First-principles data

| Formula | Symmetry | System | Method | Remark | E_f [eV atom⁻¹] | expt. |
|---|---|---|---|---|---|---|
| SiC | C2/c | - | PBE | - | 0.44 | SiC (cubic, beta, F-43m): formation enthalpy = -65.3 kJ/mol, or -0.338 eV/atom (298.15 K) |
| TiVS3Se | P3m1, #156 | - | SevenNet-0 (machine-learned potential) | doubtful: it includes the strain energy of another functional's geometry | -0.95 | - |
| PbTiO3 | Amm2 | - | LDA | - | -2.59 | PbTiO3 (distorted CaTiO3 type, P4mm): formation enthalpy = -2.485 eV/atom (298 K) |
| Pt2Cu3 | R-3m | - | PBE | - | -0.05 | - |
| ZnCdCu2F8 | Cccm, #66 | - | r2SCAN | doubtful: it includes the strain energy of another functional's geometry | -2.14 | - |
| PbCaTi2O6 | Pmm2, #25 | - | PBEsol | - | -2.77 | - |
| Ag7Cu5Sn3Sb | Pmm2 | - | LDA | doubtful: it includes the strain energy of another functional's geometry | 0.13 | - |
| HfPtSe4 | P2/m, #10 | - | PBE | doubtful: it includes the strain energy of another functional's geometry | -0.80 | - |
| Ru3NiSi8 | Pmmm, #47 | - | PBE | - | -0.28 | - |
| GeScBiTe4 | Cmme, #67 | - | PET-OMat-S (machine-learned potential) | - | -0.42 | - |
| Sr2HfTiO6 | P4/mmm, #123 | - | PBEsol | - | -3.36 | - |
| CrNb3S6 | P6_322, #182 | ferromagnetically ordered | PBE | doubtful: it includes the strain energy of another functional's geometry | -1.19 | - |
| Sr2Pt5Cd5 | Amm2 | - | r2SCAN+D3(BJ)+SOC | doubtful: it includes the strain energy of another functional's geometry | -0.51 | - |
| Al2CO (aluminum monoxycarbide) | Ima2, #46 | - | SevenNet-l3i5+D3(BJ) (machine-learned potential) | - | -1.23 | - |
| Re2SeTe3 | P3m1 | - | r2SCAN+rVV10 | doubtful: it includes the strain energy of another functional's geometry | 0.11 | - |
| SnGeSi2O8 | Cmmm, #65 | - | PBE | - | -2.00 | - |
| Li3AuBr4 | I4/mmm | - | PET-OMAD-S (machine-learned potential) | - | -1.19 | - |
| Pb3SiSe | P3m1, #156 | - | PET-OMat-S (machine-learned potential) | - | 0.01 | - |
| NaLi2Sb | Fm-3m, #225 | - | SCAN | - | -0.65 | - |
| Hf5NbN6 | P2/m, #10 | - | PBEsol | - | -1.87 | - |
| AlB7N7P | Imm2, #44 | - | LDA | - | -0.55 | - |
| Mg5MnSe2Te4 | Cm | - | MACE-MPA-0 (machine-learned potential) | - | -0.89 | - |
| VNbO4 | P-4m2, #115 | - | WC | doubtful: it includes the strain energy of another functional's geometry | -2.45 | - |
| GaS (gallium(II) sulfide) | P-6m2, #187 | - | PBE+D3 | - | -0.79 | GaS (P63/mmc): formation enthalpy = -209.2 kJ/mol (298 K) |